| crystal | symmetry | case | method | remark | result |
|---|---|---|---|---|---|
| wurtzite aluminum nitride | - | (10-10)-plane biaxial strain: +1.6%, cell clamped out of plane | MEAM (force field) | - | E<sub>strain</sub> 8.311 meV atom⁻¹; average in-plane stress (tensile positive) 7.680 GPa |
| monoclinic Ga<sub>3</sub>AlN<sub>4</sub> | #6 | under uniaxial strain of +2.4% in the [010] direction, other dimensions fixed | PET-OMAD-S+D3(BJ) (machine-learned potential) | - | E<sub>strain</sub> 6.656 meV atom⁻¹; longitudinal stress in uniaxial tension (+) or compression (−) 7.940 GPa |
| monoclinic Mg<sub>3</sub>CdZn<sub>4</sub>O<sub>8</sub> | #6 | +2% axial strain in the [001] direction | SevenNet-l3i5 (machine-learned potential) | - | E<sub>strain</sub> 2.265 meV atom⁻¹; longitudinal stress in uniaxial tension (+) or compression (−) 2.849 GPa |
| tetragonal Cu<sub>4</sub>CdZnSn<sub>2</sub>S<sub>8</sub> | #111 | (001) plane strained biaxially by +1% | GGA-PBEsol | - | E<sub>strain</sub> 0.892 meV atom⁻¹; average in-plane stress (tensile positive) 0.744 GPa |
| cubic trivanadium silicide | - | (001) plane strained biaxially by +1% | r²SCAN | - | E<sub>strain</sub> 0.682 meV atom⁻¹; average in-plane stress (tensile positive) 2.034 GPa |
| MgZnO2 | R3m | +1.6% biaxial strain in the (0001) plane, other dimensions held | rigid-ion Morse (force field) | - | E<sub>strain</sub> 5.710 meV atom⁻¹; average in-plane stress (tensile positive) 4.641 GPa |
| cubic InN (indium(III) nitride) | #216 | (001)-plane biaxial strain: -3%, cell clamped out of plane | PET-OMat-S (machine-learned potential) | - | E<sub>strain</sub> 25.36 meV atom⁻¹; average in-plane stress (tensile positive) -8.957 GPa |
| La3Al3N2O6 | Cm | -1.2% uniaxial strain along [001] | PET-OMat-S (machine-learned potential) | - | E<sub>strain</sub> 1.024 meV atom⁻¹; longitudinal stress in uniaxial tension (+) or compression (−) -1.834 GPa |
| trigonal Pb<sub>3</sub>S<sub>2</sub>Se | #164 | (0001) plane strained biaxially by +0.8% | PET-MAD-S 1.6 (machine-learned potential) | - | E<sub>strain</sub> 0.714 meV atom⁻¹; average in-plane stress (tensile positive) 0.518 GPa |
| hexagonal MoRu<sub>4</sub> | #187 | (0001)-plane biaxial strain: +2%, cell clamped out of plane | PET-OMat-S (machine-learned potential) | - | E<sub>strain</sub> 21.22 meV atom⁻¹; average in-plane stress (tensile positive) 11.59 GPa |
| Ruddlesden–Popper potassium tetrafluoronickelate | - | (001) plane strained biaxially by +2.4% | PET-OMat-S (machine-learned potential) | - | E<sub>strain</sub> 5.190 meV atom⁻¹; average in-plane stress (tensile positive) 2.103 GPa |
| PbFCl-type zirconium oxysulfide | - | +2% axial strain in the [110] direction | MACE-MPA-0 (machine-learned potential) | - | E<sub>strain</sub> 3.175 meV atom⁻¹; longitudinal stress in uniaxial tension (+) or compression (−) 3.570 GPa |
| cubic indium(III) arsenide | #216 | shear strain of +4.5% between the [001] and [110] directions | PBE+D3(BJ) | - | E<sub>strain</sub> 6.057 meV atom⁻¹; shear stress σ<sub>s</sub> 1.524 GPa |
| orthorhombic TiWAs<sub>2</sub> | #44 | (010) plane strained biaxially by +0.5% | GGA-PBEsol | - | E<sub>strain</sub> 0.488 meV atom⁻¹; average in-plane stress (tensile positive) 1.087 GPa |
| trigonal InGaAs<sub>2</sub> | #156 | (11-20)-plane biaxial strain: +1.5%, cell clamped out of plane | GGA-PBEsol | - | E<sub>strain</sub> 4.766 meV atom⁻¹; average in-plane stress (tensile positive) 2.091 GPa |
| monoclinic Sc<sub>2</sub>InGaO<sub>6</sub> | #8 | (001) plane strained biaxially by -1.2% | SevenNet-0+D3(BJ) (machine-learned potential) | - | E<sub>strain</sub> 1.990 meV atom⁻¹; average in-plane stress (tensile positive) -2.262 GPa |
| triclinic Cd<sub>3</sub>Br<sub>4</sub>Cl<sub>2</sub> | #2 | (100) plane strained biaxially by -2.4% | rev-vdW-DF2 | - | E<sub>strain</sub> 6.970 meV atom⁻¹; average in-plane stress (tensile positive) -1.543 GPa |
| monoclinic MgZn<sub>5</sub>O<sub>6</sub> | #8 | (001) plane strained biaxially by -2.25% | MACE-MPA-0+D3(BJ) (machine-learned potential) | - | E<sub>strain</sub> 6.465 meV atom⁻¹; average in-plane stress (tensile positive) -3.838 GPa |
| h-ScN | P63/mmc | -1% uniaxial strain along [0001] | WC | doubtful: it includes the strain energy of another functional's geometry | E<sub>strain</sub> 1.587 meV atom⁻¹ |
| beta-TaNO | P21/c | -3.6% uniaxial strain along [001] | GGA-PBE | - | E<sub>strain</sub> 18.00 meV atom⁻¹; longitudinal stress in uniaxial tension (+) or compression (−) -14.06 GPa |
| orthorhombic Ba<sub>2</sub>In<sub>2</sub>O<sub>5</sub> (barium indate) | #46 | under uniaxial strain of +1.5% in the [001] direction, other dimensions fixed | MACE-MPA-0+D3(BJ) (machine-learned potential) | - | E<sub>strain</sub> 1.759 meV atom⁻¹; longitudinal stress in uniaxial tension (+) or compression (−) 2.123 GPa |
| rhombohedral CdZnSn<sub>2</sub>O<sub>6</sub> | #146 | under uniaxial strain of -1.5% in the [11-20] direction, other dimensions fixed | PET-OMAD-S (machine-learned potential) | - | E<sub>strain</sub> 2.341 meV atom⁻¹; longitudinal stress in uniaxial tension (+) or compression (−) -4.135 GPa |
| monoclinic HfSSe | #10 | (100) plane strained biaxially by +1.5% | PET-OMat-S+D3(BJ) (machine-learned potential) | - | E<sub>strain</sub> 4.830 meV atom⁻¹; average in-plane stress (tensile positive) 2.166 GPa |
| monoclinic Ag<sub>3</sub>Cu<sub>9</sub>Sn<sub>4</sub> | #6 | +4.5% axial strain in the [001] direction | SevenNet-l3i5 (machine-learned potential) | - | E<sub>strain</sub> 4.056 meV atom⁻¹; longitudinal stress in uniaxial tension (+) or compression (−) 1.801 GPa |